First-principles data

DD-PBE0 on HSE06 geometries predicts that tantalum at the aluminum position in alpha-Al2O3 (charge -3, spin 1/2, about C1 symmetry, nucleus: Al with 6 O at 1.86 to 2.07 Å, 3.59 Å from the atom with the most spin) (remark: this charge is never the stable one) has a ²⁷Al CQ of 4.62 MHz and a spin-up minus spin-down electron count in the atom's Voronoi cell of 0.002 electrons. HSE06 gives carbon at the nitrogen position paired with gallium at the aluminum position in aluminum nitride (AlN) (charge +1, spin 1, about C1 symmetry, nucleus: Al with 3 N at 1.85 to 1.86 Å and 1 C at 2.09 Å, 2.09 Å from the atom with the most spin) a ²⁷Al CQ of 14.3 MHz, a η_EFG of 0.19, a spin-up minus spin-down electron count in the atom's Voronoi cell of 0.075 electrons, a net p-electron spin within the atom's projector augmented-wave sphere of 0.031 electrons and an atomic d spin population ρd (PAW sphere) of 0.019 electrons.